Task: estimate the r²SCAN + Landauer transport result for the I1 stacking fault on (0 0 0 1) with displacement vector 1/6[2 0 -2 3] in hcp Ru (remark: this method missed its lab check).
Answer: RA 0.208 fΩ m², 1 − T̄ (T̄ = mean electron transmission probability) 25.9 % and area-normalized Landauer conductance 1.240 ×10¹⁵ S/m²

Task: estimate the r²SCAN with spin–orbit coupling result for filled skutterudite LaFe4P12 (r2SCAN-optimized geometry).
Answer: G/A (ballistic) across (001) 0.197 ×10¹⁵ S/m², G/A (ballistic) across (110) 0.207 ×10¹⁵ S/m² and G/A (ballistic) across (111) 0.215 ×10¹⁵ S/m²

Q: What does PBE0-D3(BJ) give for gaseous RhF (remark: spin-orbit coupling is treated only roughly)?
A: The permanent dipole moment is 4.77 D, the highest occupied molecular orbital eigenvalue, ε_HOMO is -6.67 eV, the theoretical HOMO–LUMO gap is 3.68 eV, the vibrational zero-point energy is 3.3 kJ/mol, the S°(298 K) is 240 J/(mol K) and the harmonic frequency of the strongest IR band is 545 cm-1.

Task: estimate the B2GP-PLYP-D3(BJ)//ωB97X-D3(BJ) result for the gas-phase dissociative ionization e⁻ + GeCl2(OMe2) → GeCl(OMe2) + Cl⁺ + 2 e⁻ (remark: not checked against measurements).
Answer: 0 K thermochemical threshold energy 17.00 eV

Q: What does r2SCAN give for an O atom (bonded to 4 In; 3.05 Å from the defect) at an O vacancy holding two H (charge +2; as one H on metal and a hydroxyl; the missing O was bonded to 4 In; nearest metals In at 2.1 Å, In at 2.5 Å, In at 2.8 Å, In at 2.9 Å and In at 3.5 Å) in amorphous In2O3 (remark: such values missed their lab check; a learned potential made the glass)?
A: The ¹⁷O NMR quadrupolar coupling parameter C_Q is 1.65 MHz and the quadrupolar asymmetry parameter ηQ is 0.62.

Task: estimate the transition-state theory on PBE0-D3(BJ) result for the gas-phase reaction Al(iPr)Cl2 → AlHCl2 + propene (remark: not checked against measurements).
Answer: log10 k∞ (s⁻¹) at 200 °C -3.2, log10 k∞ (s⁻¹) at 300 °C -0.4 and log10 k∞ (s⁻¹) at 400 °C 1.6

Q: What does r²SCAN with HSE06 band edges give for P on the Y site in trigonal YOF (remark: a further charge may be stable)?
A: The highest stable charge state is 2 e and the q_min (lowest stable charge state) is 0.00 e.

Q: What does r²SCAN on r²SCAN+rVV10 geometries give for one HF molecule in amorphous SiO2 of low density (at one cell's lowest site, centred 2.54 Å from the nearest atom of the undisturbed glass, closest contact H to O 1.64 Å) (remark: not checked against measurements; the glass is a bond-switching model)?
A: The binding energy of the dissolved species in the host (free gas as zero, negative if bound) is -0.38 eV.

Q: What does HSE06 give for monoclinic NiBi2 (C2/m) (r²SCAN geometry, b < c < a setting)?
A: The Fermi velocity averaged over the Fermi surface is 7.58 ×10⁵ m/s.

Task: estimate the r²SCAN-D4//ωB97X-D3(BJ) result for gaseous OAc (name: the neutral radical of the acetato ligand) (remark: this method's mean absolute error is over its lab check's limit).
Answer: adiabatic electron affinity 2.87 eV

Q: What does ωB97M-V/SMD//B3LYP-D4 with no outer waters give for the aqueous conversion of [Mo(OH)5(H2O)]⁻ (distorted octahedral, triplet) to [MoO(OH)3(H2O)]⁻ (trigonal bipyramidal, singlet) (balanced by liquid water) (remark: not checked against measurements)?
A: The standard Gibbs energy change (ΔG°, 25 °C) is 4.9 kJ/mol.

Task: estimate the r2SCAN result for a Zn atom (bonded to 4 O; 3.09 Å from the defect) at an O vacancy holding one H (charge -1; as H on metal; the missing O was bonded to 1 In and 3 Zn; nearest metals In at 1.4 Å, Zn at 1.8 Å, Zn at 2.1 Å, Zn at 2.7 Å and Zn at 3.3 Å) in amorphous In-Zn-O with In:Zn = 1:3 (remark: not checked against measurements; a learned potential made the glass; it may ionize in a larger cell; metals trap two of the electrons, and in HSE06 such forms are almost never as stable as charge +1; without the cell's charged background, about 0.2 eV higher per unit of positive charge; with the core hole its sign may differ).
Answer: initial-state Zn 1s core-level binding energy shift relative to the Zn average in the defect-free film -0.40 eV and Zn 1s BE shift (initial state only, same atom, defective minus pristine) -0.34 eV

Q: What does scalar-relativistic r²SCAN give for the isolated neutral Co–Hg diatomic system (spin treatment: unrestricted, state: lowest found) (remark: spin-contaminated, so the true ground state's may differ)?
A: The number of spin-up minus spin-down electrons with the atoms 1 Å apart is 1, the number of spin-up minus spin-down electrons with the atoms 1.1 Å apart is 1, the number of spin-up minus spin-down electrons with the atoms 1.5 Å apart is 1 and the number of spin-up minus spin-down electrons with the atoms 1.6 Å apart is 1.

Q: What does r²SCAN ΔSCF give for a Ti atom (bonded to 2 O at 1.87 to 2.19 Å and 4 N at 2.05 to 2.21 Å; bonded to the added O; in the electrode's outer plane) at O on N's site (in the electrode's outer plane) in a stack of amorphous Al2O3 between TiN(001) electrodes with 5.2 more O per nm² (remark: atoms' shifts narrowly missed their lab check; one small model of the interface; the stack has a lower, rebuilt form)?
A: The change in the same atom's Ti 2p binding energy on introducing the defect is 0.01 eV.

Q: What does RPBE + dilute-defect thermodynamics give for a vacant Al site in cubic RuAl (Pm-3m) (remark: not checked against measurements; it's magnetic in only some functionals)?
A: The low-temperature effective formation energy at exact stoichiometry is 3.12 eV.

Task: estimate the HSE06 on r²SCAN geometries result for ordered Al-for-Ga substitution (1 per 2 Ga sites) in GaN (P63mc) (wurtzite-type, uncharged GaAlN2 cell with P3m1 symmetry, Al ordered into full (0001) monolayers, shear plane (10-10), shear direction [-12-10], stress-free in all other components) (remark: not checked against measurements; earlier instabilities weren't tested).
Answer: ideal shear strength (estimated at the r2SCAN peak strain) 20.4 GPa

Q: What does HSE06 give for Ru on the B site in cubic BN (F-43m) (defect charge of +1) (remark: from a small supercell, whose images affect the defect strongly)?
A: The d_Ru–N (4 nearest N) is 1.83 Å and the spring constant along the Ru–N axis for each of the 4 nearest N atoms is 27.3 eV/Å².

Task: estimate the HSE06 on r²SCAN+rVV10 geometries result for layered h-GaN (constrained flat) with 25% Sc on the cation sublattice and the dopants restricted to every other c-plane (Ga36Sc12N48 supercell, zero stress) (remark: this method missed its lab check).
Answer: theoretical bandgap (counting any defect levels) 2.26 eV

Task: estimate the r²SCAN+rVV10 result for a shorted capacitor of tetragonal (P42/nmc) Hf0.5Zr0.5O2 (100) between Mo(110) electrodes (8 cation planes thick, ordered alloy, clamped to the polar phase's lattice, pseudocubic indices, fourfold axis in the plane along the polar phase's long axis, bcc Mo strained to fit the film, abrupt single-domain model, at the narrower of its two interfaces) (remark: not checked against measurements).
Answer: areal density of O(film)–Mo(electrode) contacts 16.4 per nm², shortest O(film)–Mo(electrode) distance 2.11 Å, average contact length d_avg from oxygen in the film to molybdenum in the electrode 2.17 Å, areal density of Hf(film)–Mo(electrode) contacts 15.1 per nm², shortest Hf(film)–Mo(electrode) distance 2.91 Å and average contact length d_avg from hafnium in the film to molybdenum in the electrode 3.39 Å

Q: What does DD-PBE0 on r²SCAN geometries give for aluminum interstitial in amorphous Sc2O3 (q = +3, midgap Fermi level, mean over the most stable site in each supercell) (remark: not checked against measurements; a learned potential made the glass; the glass settled further in some cells)?
A: The E_sol vs. isolated Al atom is -7.99 eV.

Task: estimate the PBE0-D3(BJ)//ωB97X-D3(BJ) result for gaseous SnH3(tBu) (name: (tert-butyl)trihydridotin) (remark: not checked against measurements; the ion is at best metastable).
Answer: adiabatic electron affinity -0.33 eV and VDE (anion) 0.91 eV

Q: What does r2SCAN give for an O atom (bonded to 1 Ga and 3 Zn; 3.10 Å from the defect) at an O vacancy (charge +2; the missing O was bonded to 1 In, 1 Ga and 1 Zn; nearest metals Zn at 2.4 Å, In at 2.5 Å, Ga at 2.7 Å, Zn at 3.0 Å and In at 3.2 Å) in low-density non-crystalline InGaZnO4 (mass density 5.53 g/cm³) (remark: not checked against measurements; a learned potential made the glass; without the cell's charged background, about 0.2 eV higher per unit of positive charge; with the core hole its sign may differ)?
A: The initial-state O 1s core-level binding energy shift relative to the O average in the defect-free film is 0.84 eV and the O 1s BE shift (initial state only, same atom, defective minus pristine) is 0.27 eV.

Task: estimate the transition-state theory on rev-vdW-DF2//r²SCAN+rVV10 result for MoOF4 adsorbed on amorphous Ta2O5 with 4.7 OH/nm² (cell footprint 1.27 nm²) (remark: not checked against measurements; includes a surface proton's move; one patch of a glass that a learned potential made; the slab has a lower form).
Answer: Arrhenius activation energy for molecular desorption (250 °C) 1.47 eV, 150 °C rate constant for desorption as the intact molecule, as log10(k/s⁻¹) 0.8, 250 °C rate constant for desorption as the intact molecule, as log10(k/s⁻¹) 4.1, 350 °C rate constant for desorption as the intact molecule, as log10(k/s⁻¹) 6.4 and 450 °C rate constant for desorption as the intact molecule, as log10(k/s⁻¹) 8.0

Q: What does PBE0-D3(BJ)//ωB97X-D3(BJ) give for the gas-phase dissociative electron attachment e⁻ + NOI → NO + I⁻ (remark: not checked against measurements)?
A: The 0 K thermochemical threshold energy is -2.23 eV.

Task: estimate the LAK on r²SCAN geometries result for an O atom (bonded to 2 In and 1 Ga; 3.56 Å from the defect) at interstitial H (charge -1; as a hydroxyl; nearest metals In at 2.6 Å, In at 2.7 Å, Ga at 2.8 Å, In at 2.8 Å and In at 3.0 Å) in amorphous In-Ga oxide (In:Ga = 1:1) (remark: such values missed their lab check; a learned potential made the glass; the structure isn't a minimum in HSE06; metals trap two of the electrons, and in HSE06 such forms are almost never as stable as charge +1; includes a lasting rearrangement of the glass).
Answer: ¹⁷O NMR quadrupolar coupling parameter C_Q 4.50 MHz

Q: What does RPBE give for a single Ru adatom on Cu(100) with 0.25 ML Zn substituted into the top layer (remark: the same calculation in r2SCAN+rVV10 missed its lab check on metal adatoms; the added element's arrangement is assumed)?
A: The adatom adsorption energy E_ads (gas-phase atom as zero, negative if bound) is -3.257 eV.

Q: What does RPBE + transition-state theory with r²SCAN vibrations give for paired Cu and Al vacancies in trigonal Cu2Al3 (P-3m1) (remark: the same calculation in r2SCAN missed its lab check on diffusion in compounds; its lowest form is 2 × Cu vacancy plus Cu on Al's site; a lower path may exist)?
A: The log10(D_defect,c / cm² s⁻¹) at 300 °C is -10.1.

Q: What does DD-r²SCAN give for O on N's site next to a vacancy of N in beta-Si3N4 (P63/m) (in its lowest form at each charge) (remark: the pair may not be bound; not checked against measurements)?
A: The charge-state +2 relaxation volume, Fermi level pinned to the valence band edge is -2.2 Å3, the charge-state +2 relaxation volume, Fermi level pinned to the conduction band edge is 2.3 Å3, the strain derivative of the defect formation energy, dE_f/dε, for biaxial tension in the (001) plane, q = +2, EF at the VBM is -105 meV/%, the dE_f/dε for uniaxial stress ∥ [100] (ε > 0 in tension, q = +2, EF = E_VBM, min. over orientations) is -103 meV/% and the formation energy change per unit tensile strain under [100] uniaxial stress, highest value over orientations, q = +2, EF at the valence band maximum is 63 meV/%.

Q: What does PBE0-D3(BJ)/SMD//B3LYP-D4 with no outer waters and a literature proton hydration energy give for the aqueous deprotonation reaction [Ta(OH)4(H2O)2]⁺ → [TaO(OH)3(H2O)2] + H⁺ (remark: the same calculation in ωB97M-V/SMD missed its lab check; the method's mean absolute error on like measurements is 4.1 log units)?
A: The pK_a at 25 °C is 4.0.

Q: What does HSE06 on r²SCAN geometries give for an O atom (bonded to 3 Ga; 3.33 Å from the defect) at interstitial H (charge -1; as a hydroxyl; nearest metals Ga at 2.4 Å, Ga at 2.7 Å, Ga at 3.6 Å, Ga at 3.7 Å and Ga at 3.7 Å) in amorphous Ga2O3 (remark: such values missed their lab check; a learned potential made the glass; metals trap two of the electrons, and in HSE06 such forms are almost never as stable as charge +1; the sign means little, as η is near 1)?
A: The ¹⁷O NMR quadrupolar coupling parameter C_Q is 4.68 MHz.

Task: estimate the r2SCAN result for lithium- and tantalum-codoped wurtzite AlN, with 4.17% and 4.17% of cation sites occupied, respectively (fully relaxed, single Al44Li2Ta2N48 SQS).
Answer: static dielectric constant perpendicular to c at fixed strain 8.22 and κ33 (static, fixed strain) 10.30

Task: estimate the HSE06 on r²SCAN geometries result for an O atom (bonded to 3 In and 1 Zn; 3.67 Å from the defect) at an O vacancy (charge +2; the missing O was bonded to 4 In; nearest metals In at 2.1 Å, In at 2.3 Å, In at 2.6 Å, In at 2.7 Å and Zn at 3.0 Å) in amorphous In-Zn-O with In:Zn = 1:1 (remark: such values missed their lab check; a learned potential made the glass; includes a lasting rearrangement of the glass).
Answer: ¹⁷O NMR quadrupolar coupling parameter C_Q 2.71 MHz